First-principles data

- tetragonal MoRuRhSi (space group I4/mmm, no. 139): AM05 electronic DOS in a window of about ±0.4 eV centered on the Fermi energy 0.420 states/eV per atom